| Crystal | Space group | Method | Volume [Å³ per atom] |
|---|---|---|---|
| Ba14Rh3Ag6 | #156 | r2SCAN meta-GGA | 41 |
| Y5Ni2Pt | #140 | r2SCAN meta-GGA | 23 |
| BaLaB12 | #123 | r2SCAN meta-GGA | 11 |
| Mg2Ir2In | #71 | r2SCAN meta-GGA | 18 |
| LaPt4Al | #65 | r2SCAN meta-GGA | 18 |
| ReBr2Cl2 | C2/m | r2SCAN+rVV10 | 25 |
| LaAuSi | #71 | r2SCAN meta-GGA | 23 |
| InCrO4Cl | #12 | r2SCAN meta-GGA | 17 |
| NpZrO3 | #26 | r2SCAN+U | 13 |
| SrCa6Ir | #15 | r2SCAN meta-GGA | 41 |
| LaY2AlO | P4/mmm | r2SCAN meta-GGA | 23 |
| Mg5PdAu2 | #55 | r2SCAN meta-GGA | 18 |
| Sc3Ru2Cu | #123 | r2SCAN meta-GGA | 17 |
| CsTlPdBr4 | #47 | r2SCAN+rVV10 | 37 |
| Ga2PuBr5 | Fmmm | r2SCAN+rVV10 | 36 |
| Ca(XeF2)4(AsF6)2 | #4 | r2SCAN+rVV10 | 17 |